formula	space group	case	method	largest atomic magnetic moment from r²SCAN+U+V [Bohr magnetons]
tetragonal CdCuF4	I4/mcm	element: Cu	r²SCAN+U+V (U and V by linear response)	0.81
cubic CuS8Sc5	F-43m	element: Sc	r²SCAN+U+V (U and V by linear response)	0.00